{"formula": "SrAl4", "sg": "I4/mmm", "xc": "HSE12", "volume per atom [Å³ per atom]": 22.0}
{"formula": "tetragonal TaZrScO₆", "sg": "No. 102", "case": "+1.2% isotropic strain within the (001) plane", "xc": "MACE-MPA-0+D3(BJ) (machine-learned potential)", "volume per atom [Å³ per atom]": 12.6}
{"formula": "tetragonal GaPt₅P", "sg": "No. 123", "xc": "DFT-PBEsol", "volume per atom [Å³ per atom]": 14.9}
{"formula": "trigonal CrMo₂S₂Se₄", "sg": "No. 156", "xc": "r2SCAN+rVV10", "remark": "not the ground state; doubtful", "volume per atom [Å³ per atom]": 19.7}
{"formula": "Li4Sr3SnGeN6", "sg": "Cm", "xc": "DFT-r2SCAN", "volume per atom [Å³ per atom]": 13.7}
{"formula": "cubic AlYF₆", "sg": "No. 225", "xc": "PET-MAD-S 1.6 (machine-learned potential)", "volume per atom [Å³ per atom]": 15.8}
{"formula": "Zr3Au6Fe2Co", "sg": "C2/m", "xc": "DFT-PBEsol", "volume per atom [Å³ per atom]": 16.0}
{"formula": "orthorhombic CoNb", "sg": "No. 51", "xc": "MACE-MPA-0 (machine-learned potential)", "volume per atom [Å³ per atom]": 14.2}